DFT results

With r2SCAN, we obtain for ScPd on Ge (110) an areal energy density of the interface of 0.24 J m⁻².
With r2SCAN, we obtain for Ni3Ge on AlSb(001) an areal energy density of the interface of 0.90 J m⁻².
Calculations on PtGe on CdS (0001̄) with r2SCAN yield an areal energy density of the interface of 0.89 J m⁻².
Calculations on ZrOs on AlGaN₂ (101̄0) with r2SCAN yield an areal energy density of the interface of 0.88 J m⁻².